DFT results

crystal & space group & case & theory & remark & result \\
\hline
α-quartz SiO2 & - & Zr–H complex (Zr_Si–H_i), net spin 1 μB at charge 0 and 0 μB at charge -1, in a metastable form at charge -1 & DFT-HSE06 & one charge is never the lowest (negative U); such values missed their lab check & relaxation energy (charge 0, from the geometry of charge -1) 3.00 eV; relaxation energy (charge -1, from the geometry of charge 0) 2.80 eV \\
rutile GeO2 & P42/mnm & Nb replacing Ge (Nb_Ge), net spin 0 μB at charge +1 and 1 μB at charge 0 & HISS & such values missed their lab check & relaxation energy (charge +1, from the geometry of charge 0) 0.90 eV; Huang Rhys factor (charge +1, from the geometry of charge 0) 12; effective phonon energy (charge +1, along the +1/0 configuration coordinate) 66 meV; relaxation energy (charge 0, from the geometry of charge +1) 0.90 eV; Huang Rhys factor (charge 0, from the geometry of charge +1) 12; effective phonon energy (charge 0, along the +1/0 configuration coordinate) 65 meV \\
wurtzite ZnO & P63mc & P on O's site, net spin 1 μB at charge +4 and 0 μB at charge +3 & DFT-r2SCAN & it has rearranged away from the named sites; one charge is never the lowest (negative U); the same atoms are lower as another defect; an unsure charge correction; one charge would lose its carrier to a band; such values missed their lab check & relaxation energy (charge +4, from the geometry of charge +3) 0.87 eV; relaxation energy (charge +3, from the geometry of charge +4) 0.93 eV \\
rutile SnO2 & - & C replacing O (C_O), net spin 1 μB at charge +3 and 0 μB at charge +2 & DFT-HSE06 & it has rearranged away from the named sites; the same atoms are lower as another defect; such values missed their lab check & relaxation energy (charge +3, from the geometry of charge +2) 2.26 eV \\